Simulation summary

## PtAg (space group P-6m2)
DFT (PBEsol) results
rigidity modulus: 66 GPa
modulus of elasticity in tension: 178 GPa

## CaBe2N2 (space group I4/mcm, #140)
r2SCAN meta-GGA results
rigidity modulus: 58 GPa
modulus of elasticity in tension: 151 GPa

## Sr3Bi4O9 (space group P2_1/m, #11)
r2SCAN+rVV10 results
rigidity modulus: 29 GPa
modulus of elasticity in tension: 74 GPa

## cobalt sesquioxide (space group Cm, #8)
r2SCAN+U+rVV10 results
rigidity modulus: 67 GPa
modulus of elasticity in tension: 180 GPa

## GaReO5 (space group P212121)
r2SCAN meta-GGA results
rigidity modulus: 9 GPa
modulus of elasticity in tension: 19 GPa

## LiGdMg2Mo6O16 (space group P3m1, #156)
r2SCAN+U results
rigidity modulus: 63 GPa
modulus of elasticity in tension: 165 GPa

## V5Ni2Rh (space group P-4m2, #115)
r2SCAN meta-GGA results
rigidity modulus: 105 GPa
modulus of elasticity in tension: 273 GPa

## Hf3TaNi4InSn3 (space group P-42m, #111)
r2SCAN meta-GGA results
rigidity modulus: 85 GPa
modulus of elasticity in tension: 214 GPa

## Ra2ZrTaO6 (space group R-3m)
r2SCAN meta-GGA results
rigidity modulus: 98 GPa
modulus of elasticity in tension: 248 GPa

## ScFe6Sn5Ge (space group P-6m2, #187)
r2SCAN meta-GGA results
rigidity modulus: 66 GPa
modulus of elasticity in tension: 164 GPa

## Co2MnN3 (space group R3m, #160)
r2SCAN meta-GGA results
rigidity modulus: 91 GPa
modulus of elasticity in tension: 241 GPa

## MnInCr4Se8 (space group F-43m)
r2SCAN meta-GGA results
rigidity modulus: 23 GPa
modulus of elasticity in tension: 62 GPa

## Mn6In2O9 (space group P-31m, #162)
r2SCAN+U results
rigidity modulus: 60 GPa
modulus of elasticity in tension: 156 GPa

## ZnBe4Te5 (space group I-4, #82)
r2SCAN+rVV10 results
rigidity modulus: 39 GPa
modulus of elasticity in tension: 95 GPa

## RbKF2 (space group P63/mmc)
r2SCAN+rVV10 results
rigidity modulus: 16 GPa
modulus of elasticity in tension: 42 GPa

## Pt3In5 (space group R-3m, #166)
r2SCAN meta-GGA results
rigidity modulus: 28 GPa
modulus of elasticity in tension: 78 GPa

## MnFeAl3Si (space group Amm2, #38)
r2SCAN meta-GGA results
rigidity modulus: 137 GPa
modulus of elasticity in tension: 317 GPa

## Y4GaTe3 (space group P2/c, #13)
r2SCAN meta-GGA results
rigidity modulus: 36 GPa
modulus of elasticity in tension: 90 GPa

## Cs2SrO2 (space group R-3m, #166)
r2SCAN meta-GGA results
rigidity modulus: 8 GPa
modulus of elasticity in tension: 22 GPa

## nickel dinitrate (space group P2_1/c, #14)
r2SCAN+U+rVV10 results
rigidity modulus: 31 GPa
modulus of elasticity in tension: 75 GPa

## K3CaHP2O8 (space group C2/m)
r2SCAN meta-GGA results
rigidity modulus: 35 GPa
modulus of elasticity in tension: 87 GPa

## MgNi2O4 (space group P4122)
r2SCAN+U results
rigidity modulus: 68 GPa
modulus of elasticity in tension: 181 GPa

## MgTi4C3N2 (space group C2/m)
r2SCAN meta-GGA results
rigidity modulus: 189 GPa
modulus of elasticity in tension: 450 GPa

## PaAuIn (space group F-43m)
r2SCAN meta-GGA results
rigidity modulus: 38 GPa
modulus of elasticity in tension: 102 GPa